Calculated properties

We ran rev-vdW-DF2 on the elementary step AlF2* + * → AlF* + F* on RuAl(100) with Al termination and found that its aluminum-fluorine distance in the activated complex (bond being broken) is 3.64 Å, its ν‡ (magnitude of the imaginary frequency, fixed slab) is 46 1/cm, its net QTAIM charge on the adsorbate in the transition state is -1.35 e and its ΔZPE‡ (forward) is -0.02 eV.